{"formula": "homogeneous gas reaction in which VOCl₃ and AlI₃ swap ligands to yield VOCl₂I and AlClI₂", "xc": "CCSD(T)//ωB97X-D3(BJ)", "remark": "not checked against measurements", "enthalpy change of the reaction at 298 K [kJ/mol]": -11.8}
{"formula": "disilicon dinitride oxide", "case": "Si recoil, sinoite structure, c < b < a, PKA with 3 N and 1 O nearest neighbours, 200 atoms at 0 K, launch direction about 3° from a bond, pointing toward that neighbour, 3° from the closest bond, 97° from c, closest pass 0.1 Å to the O atom 1.6 Å ahead", "xc": "r2SCAN molecular dynamics", "remark": "this method missed its lab check in oxides; from the kinematics of one head-on collision with a free atom", "kinematic threshold energy Eth of incident H ions for any lasting lattice damage [eV]": 232, "kinematic threshold energy Eth of incident He ions for any lasting lattice damage [eV]": 71.2, "kinematic threshold energy Eth of incident B ions for any lasting lattice damage [eV]": 38.7, "kinematic threshold energy Eth of incident F ions for any lasting lattice damage [eV]": 32.3, "kinematic threshold energy Eth of incident Ar ions for any lasting lattice damage [eV]": 32.1, "kinematic threshold energy Eth of incident As ions for any lasting lattice damage [eV]": 39.2}